First-principles data

With r2SCAN, we obtain for the Ta-Nb compound Ta$_7$Nb (No. 139) an imaginary dielectric function ε$_2$ (interband only) at 0.5 eV of 16, an imaginary dielectric function ε$_2$ (interband only) at 0.75 eV of 6.9, an imaginary dielectric function ε$_2$ (interband only) at 1 eV of 6.5, an imaginary dielectric function ε$_2$ (interband only) at 1.25 eV of 7.6, an imaginary dielectric function ε$_2$ (interband only) at 1.5 eV of 7.4 and an imaginary dielectric function ε$_2$ (interband only) at 2 eV of 6.2.
Calculations on the Ti-Pd-Ag compound TiPd$_6$Ag (No. 123) with r2SCAN yield an imaginary dielectric function ε$_2$ (interband only) at 0.5 eV of 49, an imaginary dielectric function ε$_2$ (interband only) at 0.75 eV of 55, an imaginary dielectric function ε$_2$ (interband only) at 1 eV of 35, an imaginary dielectric function ε$_2$ (interband only) at 1.25 eV of 31, an imaginary dielectric function ε$_2$ (interband only) at 1.5 eV of 37 and an imaginary dielectric function ε$_2$ (interband only) at 2 eV of 38.
With r2SCAN, we obtain for the Rh-Cu-Zn compound Rh$_2$CuZn (No. 123) an imaginary dielectric function ε$_2$ (interband only) at 0.5 eV of 87, an imaginary dielectric function ε$_2$ (interband only) at 0.75 eV of 51, an imaginary dielectric function ε$_2$ (interband only) at 1 eV of 28, an imaginary dielectric function ε$_2$ (interband only) at 1.25 eV of 22, an imaginary dielectric function ε$_2$ (interband only) at 1.5 eV of 19 and an imaginary dielectric function ε$_2$ (interband only) at 2 eV of 14.
With r2SCAN, we obtain for the Ba-Sr-Sn compound BaSrSn$_4$ (No. 10) an imaginary dielectric function ε$_2$ (interband only) at 3 eV of 20 and an imaginary dielectric function ε$_2$ (interband only) at 5 eV of 5.8.
Calculations on LaOTeS2 (P4/nmm) with r2SCAN yield an imaginary dielectric function ε$_2$ (interband only) at 0.5 eV of 17, an imaginary dielectric function ε$_2$ (interband only) at 0.75 eV of 4.0, an imaginary dielectric function ε$_2$ (interband only) at 1 eV of 1.4, an imaginary dielectric function ε$_2$ (interband only) at 1.25 eV of 0.63, an imaginary dielectric function ε$_2$ (interband only) at 1.5 eV of 0.61 and an imaginary dielectric function ε$_2$ (interband only) at 2 eV of 2.0.
Calculations on CsCl-type ErZn with r2SCAN yield an imaginary dielectric function ε$_2$ (interband only) at 3 eV of 14 and an imaginary dielectric function ε$_2$ (interband only) at 5 eV of 5.4.
Calculations on the Y-Pd compound Y$_2$Pd (No. 139) with r2SCAN yield an imaginary dielectric function ε$_2$ (interband only) at 3 eV of 7.5 and an imaginary dielectric function ε$_2$ (interband only) at 5 eV of 7.5.
With r2SCAN, we obtain for Ti$_2$Nb$_4$Ge$_5$ (titanium niobium germanide) (No. 72) an imaginary dielectric function ε$_2$ (interband only) at 3 eV of 17 and an imaginary dielectric function ε$_2$ (interband only) at 5 eV of 13.
With r2SCAN, we obtain for La$_2$TiRh$_4$Si$_3$ (lanthanum titanium rhodium silicide) (No. 115) an imaginary dielectric function ε$_2$ (interband only) at 0.5 eV of 51, an imaginary dielectric function ε$_2$ (interband only) at 0.75 eV of 46, an imaginary dielectric function ε$_2$ (interband only) at 1 eV of 33, an imaginary dielectric function ε$_2$ (interband only) at 1.25 eV of 28, an imaginary dielectric function ε$_2$ (interband only) at 1.5 eV of 17 and an imaginary dielectric function ε$_2$ (interband only) at 2 eV of 16.
Calculations on Fr$_2$EuF$_4$ (francium europium fluoride) (No. 139) with r2SCAN yield an imaginary dielectric function ε$_2$ (interband only) at 3 eV of 0.32 and an imaginary dielectric function ε$_2$ (interband only) at 5 eV of 0.04.
With r2SCAN, we obtain for Ti$_4$ZnGe$_7$ (titanium zinc germanide) (No. 119) an imaginary dielectric function ε$_2$ (interband only) at 3 eV of 22 and an imaginary dielectric function ε$_2$ (interband only) at 5 eV of 14.
With r2SCAN, we obtain for the Ba-Ag-Ga-Al compound Ba$_2$Ag$_4$Ga$_3$Al (No. 115) an imaginary dielectric function ε$_2$ (interband only) at 0.5 eV of 83, an imaginary dielectric function ε$_2$ (interband only) at 0.75 eV of 38, an imaginary dielectric function ε$_2$ (interband only) at 1 eV of 31, an imaginary dielectric function ε$_2$ (interband only) at 1.25 eV of 27, an imaginary dielectric function ε$_2$ (interband only) at 1.5 eV of 28 and an imaginary dielectric function ε$_2$ (interband only) at 2 eV of 14.
Calculations on LaPTe (No. 62) with r²SCAN+rVV10 yield an imaginary dielectric function ε$_2$ (interband only) at 0.5 eV of 9.7, an imaginary dielectric function ε$_2$ (interband only) at 0.75 eV of 4.0, an imaginary dielectric function ε$_2$ (interband only) at 1 eV of 5.1, an imaginary dielectric function ε$_2$ (interband only) at 1.25 eV of 4.1, an imaginary dielectric function ε$_2$ (interband only) at 1.5 eV of 4.3 and an imaginary dielectric function ε$_2$ (interband only) at 2 eV of 8.5.
Calculations on the Sr-Ag-In compound SrAg$_2$In$_6$ (No. 123) with r2SCAN yield an imaginary dielectric function ε$_2$ (interband only) at 3 eV of 7.5 and an imaginary dielectric function ε$_2$ (interband only) at 5 eV of 1.7.
Calculations on Dy3Cu4Sn4 (Immm) with r2SCAN yield an imaginary dielectric function ε$_2$ (interband only) at 3 eV of 18 and an imaginary dielectric function ε$_2$ (interband only) at 5 eV of 8.8.
Calculations on Ca2IrPd3Sb4 (P-4m2) with r2SCAN yield an imaginary dielectric function ε$_2$ (interband only) at 3 eV of 8.3 and an imaginary dielectric function ε$_2$ (interband only) at 5 eV of 7.9.
Calculations on the Li-Pd-Ga compound LiPdGa$_2$ (No. 225) with r2SCAN yield an imaginary dielectric function ε$_2$ (interband only) at 3 eV of 17 and an imaginary dielectric function ε$_2$ (interband only) at 5 eV of 5.9.
With r2SCAN, we obtain for the Y-Pt-Sn compound YPtSn$_4$ (No. 63) an imaginary dielectric function ε$_2$ (interband only) at 0.5 eV of 68, an imaginary dielectric function ε$_2$ (interband only) at 0.75 eV of 45, an imaginary dielectric function ε$_2$ (interband only) at 1 eV of 38, an imaginary dielectric function ε$_2$ (interband only) at 1.25 eV of 34, an imaginary dielectric function ε$_2$ (interband only) at 1.5 eV of 34 and an imaginary dielectric function ε$_2$ (interband only) at 2 eV of 28.
Calculations on the Ca-La-Pd-Ga compound CaLa$_2$Pd$_4$Ga$_3$ (No. 115) with r2SCAN yield an imaginary dielectric function ε$_2$ (interband only) at 0.5 eV of 94, an imaginary dielectric function ε$_2$ (interband only) at 0.75 eV of 48, an imaginary dielectric function ε$_2$ (interband only) at 1 eV of 35, an imaginary dielectric function ε$_2$ (interband only) at 1.25 eV of 22, an imaginary dielectric function ε$_2$ (interband only) at 1.5 eV of 16 and an imaginary dielectric function ε$_2$ (interband only) at 2 eV of 11.
Calculations on MnNiRhSn (F-43m) with r2SCAN yield an imaginary dielectric function ε$_2$ (interband only) at 3 eV of 8.3 and an imaginary dielectric function ε$_2$ (interband only) at 5 eV of 8.2.
With r2SCAN, we obtain for Y2Pt4GaAl3 (P-4m2) an imaginary dielectric function ε$_2$ (interband only) at 3 eV of 8.8 and an imaginary dielectric function ε$_2$ (interband only) at 5 eV of 7.6.
Calculations on Sc$_2$Rh$_5$ZnGe$_2$ (scandium rhodium zinc germanide) (No. 127) with r2SCAN yield an imaginary dielectric function ε$_2$ (interband only) at 3 eV of 13 and an imaginary dielectric function ε$_2$ (interband only) at 5 eV of 7.2.
Calculations on Y$_6$Sb$_2$As$_3$Te (No. 12) with r²SCAN+rVV10 yield an imaginary dielectric function ε$_2$ (interband only) at 3 eV of 9.9 and an imaginary dielectric function ε$_2$ (interband only) at 5 eV of 9.6.
With r2SCAN, we obtain for SrMgZnSn2 (P4/nmm) an imaginary dielectric function ε$_2$ (interband only) at 0.5 eV of 16, an imaginary dielectric function ε$_2$ (interband only) at 0.75 eV of 11, an imaginary dielectric function ε$_2$ (interband only) at 1 eV of 8.9, an imaginary dielectric function ε$_2$ (interband only) at 1.25 eV of 8.7, an imaginary dielectric function ε$_2$ (interband only) at 1.5 eV of 13 and an imaginary dielectric function ε$_2$ (interband only) at 2 eV of 19.